First-principles data

C4H7BrINS2 [Cc] | LAK (remark: doubtful: it includes the strain energy of another functional's geometry) | ΔH$_{f}$: -0.21 eV per atom
K$_{2}$Se$_{5}$ [C2/m, no. 12] | AM05 (remark: doubtful: it includes the strain energy of another functional's geometry) | ΔH$_{f}$: -0.58 eV per atom
Cu$_{2}$Al$_{4}$AsPSe$_{4}$ [C222, no. 21] | r²SCAN | ΔH$_{f}$: -0.73 eV per atom
AgSnBi [P$\bar{4}$3m, no. 215] | BLYP | ΔH$_{f}$: 0.12 eV per atom
BaLi4P2 [Cmmm] | rev-vdW-DF2 | ΔH$_{f}$: -0.69 eV per atom
Sn$_{6}$S$_{2}$SeTe$_{3}$ [C2/m, no. 12] | optB88-vdW (remark: doubtful: it includes the strain energy of another functional's geometry) | ΔH$_{f}$: -0.46 eV per atom
RuVO3 [R-3] | r²SCAN (remark: doubtful: it includes the strain energy of another functional's geometry) | ΔH$_{f}$: -1.81 eV per atom
LaZrNO$_{2}$ [I2$_{1}$2$_{1}$2$_{1}$, no. 24] | GGA-PBEsol | ΔH$_{f}$: -2.90 eV per atom